crystal, symmetry, theory, energy of mixing from Pd2SeS3 and Pd2TeS3 in the Pc structure [meV/atom]
Pd₄TeSeS₆, "P1, #1", GGA-PBEsol, 0.367